First-principles data

At the r2SCAN-D4//ωB97X-D3(BJ) level, the gas-phase dissociative ionization e⁻ + W(CO)4(NCMe) → W(CO)4⁺ + MeCN + 2 e⁻ (NCMe: acetonitrile) (remark: not checked against measurements) shows a minimum energy thermochemically required for the reaction at 0 K of 10.07 eV.
According to PBE0-D3(BJ)//ωB97X-D3(BJ), the gas-phase dissociative ionization e⁻ + RuCpEt → RuEt + Cp⁺ + 2 e⁻ (remark: not checked against measurements; a species has a lower, rearranged form) has a minimum energy thermochemically required for the reaction at 0 K of 12.31 eV.
At the ωB97M-V//ωB97X-D3(BJ) level, the gas-phase dissociative ionization e⁻ + Cu(hfac) → Cu⁺ + hfac + 2 e⁻ (hfac: hexafluoroacetylacetonato) (remark: not checked against measurements) shows a minimum energy thermochemically required for the reaction at 0 K of 11.47 eV.
According to ωB97M-V//ωB97X-D3(BJ), the gas-phase dissociative electron attachment e⁻ + SiMe2Ph → SiMe2 + Ph⁻ (remark: not checked against measurements) has a minimum energy thermochemically required for the reaction at 0 K of 1.95 eV.
According to PBE0-D3(BJ)//ωB97X-D3(BJ), dissociative electron capture by gaseous Al(NCO)₂ to form the Al(NCO)⁻ anion and neutral NCO (remark: not checked against measurements) has a minimum energy thermochemically required for the reaction at 0 K of 2.96 eV.
At the r2SCAN-D4//ωB97X-D3(BJ) level, the gas-phase ion-pair formation e⁻ + RhCp(CO)(NMe3) → RhCp(NMe3)⁻ + CO⁺ + e⁻ (remark: not checked against measurements; the double hybrid and the other functionals disagree; a ground state's spin is unsure) shows a minimum energy thermochemically required for the reaction at 0 K of 16.29 eV.
According to r2SCAN-D4//ωB97X-D3(BJ), the gas-phase ion-pair dissociation e⁻ + RuH₂F₂ → RuHF₂⁺ + H⁻ + e⁻ (remark: not checked against measurements) has a minimum energy thermochemically required for the reaction at 0 K of 12.16 eV.
According to PBE0-D3(BJ)//ωB97X-D3(BJ), the gas-phase ion-pair formation e⁻ + RuCp(SiH3)(CO) → RuCp(SiH3)⁻ + CO⁺ + e⁻ (remark: not checked against measurements; a ground state's spin is unsure) has a minimum energy thermochemically required for the reaction at 0 K of 15.84 eV.
At the CCSD(T)//ωB97X-D3(BJ) level, the electron-induced dipolar dissociation of gaseous Ge(NH₂)₄ into Ge(NH₂)₃⁺ and NH₂⁻ (remark: not checked against measurements) shows a minimum energy thermochemically required for the reaction at 0 K of 9.15 eV.
According to r2SCAN-D4//ωB97X-D3(BJ), the gas-phase ion-pair formation e⁻ + Se(OMe)2 → Se(OMe)⁻ + OCH3⁺ (rearranged) + e⁻ (remark: not checked against measurements) has a minimum energy thermochemically required for the reaction at 0 K of 7.92 eV.
According to ωB97M-V//ωB97X-D3(BJ), the gas-phase dissociative ionization e⁻ + Nb(NtBu)(OH)3 → Nb(NtBu)(OH)2⁺ + OH + 2 e⁻ (remark: not checked against measurements) has a minimum energy thermochemically required for the reaction at 0 K of 11.80 eV.
At the PBE0-D3(BJ)//ωB97X-D3(BJ) level, the gas-phase dissociative electron attachment e⁻ + La(SMe)3 → La(SMe)2 + SMe⁻ (remark: not checked against measurements) shows a minimum energy thermochemically required for the reaction at 0 K of 2.10 eV.